Simulation summary

binary-encounter-Bethe (BEB) theory on G0W0 levels//ωB97X-D3(BJ) gives gaseous GaH2(OEt) (name: ethoxodihydridogallium) (remark: not checked against measurements) a k_ion (Maxwellian electrons, k_BT = 2 eV) of 2.1e-16 m³/s, a k_ion (Maxwellian electrons, k_BT = 3 eV) of 1.9e-15 m³/s, a k_ion (Maxwellian electrons, k_BT = 5 eV) of 1.4e-14 m³/s and a k_ion (Maxwellian electrons, k_BT = 10 eV) of 7.5e-14 m³/s.
binary-encounter-Bethe (BEB) theory on G0W0 levels//ωB97X-D3(BJ) predicts that gaseous AlCl2(OH2) (name: aquadichloroaluminium) (remark: not checked against measurements) has a k_ion (Maxwellian electrons, k_BT = 2 eV) of 5.3e-16 m³/s, a k_ion (Maxwellian electrons, k_BT = 3 eV) of 3.6e-15 m³/s, a k_ion (Maxwellian electrons, k_BT = 5 eV) of 2.1e-14 m³/s and a k_ion (Maxwellian electrons, k_BT = 10 eV) of 9.8e-14 m³/s.
binary-encounter-Bethe (BEB) theory on G0W0 levels//ωB97X-D3(BJ) gives gaseous RuCl(NH2) (name: amidochlororuthenium) (remark: not checked against measurements) a k_ion (Maxwellian electrons, k_BT = 2 eV) of 4.8e-16 m³/s, a k_ion (Maxwellian electrons, k_BT = 3 eV) of 3.6e-15 m³/s, a k_ion (Maxwellian electrons, k_BT = 5 eV) of 2.1e-14 m³/s and a k_ion (Maxwellian electrons, k_BT = 10 eV) of 9.8e-14 m³/s.
binary-encounter-Bethe (BEB) theory on G0W0 levels//ωB97X-D3(BJ) predicts that gaseous AlH(PH3) (name: hydrido(phosphine)aluminium) (remark: not checked against measurements) has a k_ion (Maxwellian electrons, k_BT = 2 eV) of 1.4e-15 m³/s, a k_ion (Maxwellian electrons, k_BT = 3 eV) of 6.8e-15 m³/s, a k_ion (Maxwellian electrons, k_BT = 5 eV) of 2.9e-14 m³/s and a k_ion (Maxwellian electrons, k_BT = 10 eV) of 1.1e-13 m³/s.
binary-encounter-Bethe (BEB) theory on G0W0 levels//ωB97X-D3(BJ) gives gaseous AlMe2(NMe2) (name: (dimethylamido)dimethylaluminium) (remark: not checked against measurements) a k_ion (Maxwellian electrons, k_BT = 2 eV) of 5.6e-16 m³/s, a k_ion (Maxwellian electrons, k_BT = 3 eV) of 4.2e-15 m³/s, a k_ion (Maxwellian electrons, k_BT = 5 eV) of 2.6e-14 m³/s and a k_ion (Maxwellian electrons, k_BT = 10 eV) of 1.3e-13 m³/s.
binary-encounter-Bethe (BEB) theory on G0W0 levels//ωB97X-D3(BJ) gives gaseous ReO2(NMe2) (name: (dimethylamido)dioxorhenium) (remark: not checked against measurements) a k_ion (Maxwellian electrons, k_BT = 2 eV) of 4.9e-16 m³/s, a k_ion (Maxwellian electrons, k_BT = 3 eV) of 3.5e-15 m³/s, a k_ion (Maxwellian electrons, k_BT = 5 eV) of 2.1e-14 m³/s and a k_ion (Maxwellian electrons, k_BT = 10 eV) of 1.1e-13 m³/s.
binary-encounter-Bethe (BEB) theory on G0W0 levels//ωB97X-D3(BJ) gives gaseous NbH3 (name: niobium trihydride) (remark: not checked against measurements; a structure keeps a stray imaginary mode) a k_ion (Maxwellian electrons, k_BT = 2 eV) of 5.3e-16 m³/s, a k_ion (Maxwellian electrons, k_BT = 3 eV) of 3.5e-15 m³/s, a k_ion (Maxwellian electrons, k_BT = 5 eV) of 1.8e-14 m³/s and a k_ion (Maxwellian electrons, k_BT = 10 eV) of 7.4e-14 m³/s.
binary-encounter-Bethe (BEB) theory on G0W0 levels//ωB97X-D3(BJ) predicts that gaseous Sb(NH2)2 (name: diamidoantimony) (remark: not checked against measurements) has a k_ion (Maxwellian electrons, k_BT = 2 eV) of 9e-16 m³/s, a k_ion (Maxwellian electrons, k_BT = 3 eV) of 4.8e-15 m³/s, a k_ion (Maxwellian electrons, k_BT = 5 eV) of 2.3e-14 m³/s and a k_ion (Maxwellian electrons, k_BT = 10 eV) of 9.3e-14 m³/s.